Computed values

- Na5Co2S4Br (space group I4mm): DFT (r2SCAN) ρ_calc 2.86 g cm⁻³, signed distance to the hull of all other phases (positive above) -4 meV/atom, energy of cohesion 3.46 eV atom⁻¹
- potassium copper thorium selenide (KCuThSe3) (space group Cmcm): DFT (PBE) computed minimum vertical gap between the valence and conduction bands 1.73 eV
- Zn3CrS4 (space group I222): r2SCAN+rVV10 (remark: the magnetic order is undecided) magnetic moment 0.50 μ_B/atom
- CsK2Sb (caesium potassium antimonide) (space group Fm-3m): r2SCAN+rVV10 ρ_calc 3.54 g cm⁻³, signed distance to the hull of all other phases (positive above) -33 meV/atom, energy of cohesion 1.95 eV atom⁻¹
- ilmenite CoMnO3: r2SCAN+rVV10 formation enthalpy -1.79 eV atom⁻¹
- Hf4Os2Ir5Ge6 (space group I4/mmm): DFT (r2SCAN) magnetic moment 0.00 μ_B/atom
- Cs5Cl4 (space group C2/m): DFT (PBE) ρ_calc 2.93 g cm⁻³, signed distance to the hull of all other phases (positive above) 37 meV/atom, energy of cohesion 2.78 eV atom⁻¹, DOS at EF 0.18 per eV per atom
- ClO3Re (space group P21/c): r2SCAN+rVV10 magnitude of the lattice energy 72.4 kJ/mol